DFT results

When HfSiO4 (P2) is calculated with r2SCAN meta-GGA (remark: doubtful), the hole mass (harmonic mean over directions) is 2.281 m_e.
We ran DFT (PBE) on Ba2SnTiO6 (Amm2) and found that its calculated band gap is 1.94 eV.